{"compound": "sphalerite-type cadmium telluride", "system": "V(Te) defect, defect charge of 0", "method": "DFT (r2SCAN)", "remark": "such values missed their lab check, which had only other elements", "mean initial-state Cd 3d binding energy shift of 2 atoms at 2.0 Å from the defect centre, relative to the pristine crystal [eV]": -0.23, "mean initial-state Cd 3d binding energy shift of 2 atoms at 3.4 Å from the defect centre, relative to the pristine crystal [eV]": 0.41, "mean initial-state Te 3d binding energy shift of 2 atoms at 4.3 Å from the defect centre, relative to the pristine crystal [eV]": -0.04, "mean initial-state Te 3d binding energy shift of 4 atoms at 4.5 Å from the defect centre, relative to the pristine crystal [eV]": -0.18, "mean initial-state Te 3d binding energy shift of 6 atoms at 4.7 Å from the defect centre, relative to the pristine crystal [eV]": 0.14}